BCl3 adsorbed on Ru(0001)-(2×2)-O with 0.25 ML O in hcp hollows, coverage 0.99 per nm², reacted: split into BCl2 (on O and Ru) and Cl (on Ru), 1 B-Cl bond opened / vdW-DF2 (remark: not checked against measurements; other products may be lower) / reactive adsorption energy E_ads vs. gas-phase adsorbate (more negative = stronger binding): -2.14 eV
S at the Σ11 (113) symmetric tilt boundary about [1-10] in fcc Ir, solute in place of Ir, solute density per area 8.16 nm⁻² / r2SCAN + Landauer transport (remark: this method missed its lab check on pure metals' clean boundaries; may not be converged) / change in specific resistance relative to the clean grain boundary: 0.525 fΩ m² / Sharvin-corrected specific resistance: 0.809 fΩ m² / electron reflection coefficient R (mean): 62.2 % / area-normalised Landauer conductance, G/A: 0.7691 ×10¹⁵ S/m²
gas-phase reaction AlH3 → AlH + H2 / CCSD(T)//PBE0-D3(BJ) (remark: not checked against measurements) / reaction enthalpy ΔHr at T = 298 K: 119.6 kJ/mol
monoclinic (P21/c) HfO2 with Sc on 3.12% of the cation sites and H on 1.56% of the anion sites, stress-free, one quasi-random Hf31ScO63H cell / r2SCAN+rVV10 / monoclinic angle: 99.4 deg / average volume per cation: 34.23 Å3
AlCpCl adsorbed on Al/Ni-terminated NiAl(110) / RPBE//rev-vdW-DF2 (remark: the same calculation in rev-vdW-DF2 missed its lab check) / formation energy referenced to solid Al and gas-phase CH4, HCl and H2: 4.95 eV
amorphous mixed oxide of indium, gallium and zinc in the atomic proportions 10:1:1, O atom (bonded to 3 In; 3.35 Å from the defect) at interstitial H (charge +1; as a hydroxyl; nearest metals In at 2.6 Å, In at 2.7 Å, In at 2.7 Å, Ga at 2.9 Å and In at 3.0 Å) / LAK on r2SCAN geometries (remark: such values missed their lab check; a learned potential made the glass) / C_Q(¹⁷O): 5.40 MHz
tetragonal MoSi2 in I4/mmm, No. 139, C11b-type, uniaxial deformation normal to the (001) plane, zero transverse strain / DFT-PBEsol (remark: not checked against measurements; in r2SCAN an instability sets in before the peak) / theoretical strength σth without Poisson contraction (uniaxial strain, first Cauchy stress peak): 37.3 GPa / engineering tensile strain at peak stress: 18 %
scandium-doped wurtzite AlN (33.3% of cation sites), (0001) monodomain film, in-plane biaxial strain 0%, a single quasi-random Al32Sc16N48 configuration / r2SCAN+rVV10 (remark: not checked against measurements) / piezoelectric strain coefficient d33,f of a clamped thin film, normal to the film plane: 12.06 pm/V
cleavage of the Ge–O bond by aqueous F⁻ in the Ge(OH)3-OGeH3 cluster model of GeO2, with 3 extra explicit water molecules and 1 M etchant, via an associative route / LC-ωPBE-D3(BJ)/SMD//B3LYP-D4 (remark: this method missed its lab check) / Gibbs free energy barrier at 25 °C (largest rise from the reactants or any preceding minimum): 80.0 kJ/mol / base-10 logarithm of the per-bond Eyring rate in s⁻¹ at 25 °C and an etchant concentration of 1 mol L⁻¹: -1.2
vacuum-separated HfO2 (001) slab containing 2 cation planes and constructed from the non-centrosymmetric orthorhombic structure (space group Pca2_1), bare slab, polar direction along c, face labels follow the polarization of the bulk-truncated structure / one-shot HSE06 on r2SCAN+rVV10 orbitals and geometries (remark: not checked against measurements) / energy of the parent bulk crystal relative to the bulk monoclinic (P21/c) phase: 71.9 meV per cation
the gas-phase reaction Hf(CH3CH(CH3)O)4 + SiH3OH → Hf(CH3CH(CH3)O)3(OSiH3) + CH3CH(CH3)OH, second reactant: a molecular model of a lone silanol, in its smallest model; surface modeled: silica / PW6B95-D3(BJ)//ωB97X-D3(BJ) (remark: not checked against measurements) / enthalpy change of the reaction at 298 K: -25.1 kJ/mol
a-SiO2 terminated by OH at an areal density of 4.1 nm⁻², band of the skeletal bend at Hf bonded to three N and O (mixed with the skeletal bend at N bonded to two C and Hf; torsion of CH3 bonded to N; one mode per cell) at the reacting site after the step O-H* + Hf(NEtMe)4 → O-Hf(NEtMe)3* + HNEtMe, 1.5 nm² surface cell / rev-vdW-DF2 (remark: such values missed their lab check in r2SCAN+rVV10; one small patch, and a learned potential made the glass; the product may have lower forms; less sure, as it couples to atoms that were held) / harm. freq.: 298 cm^-1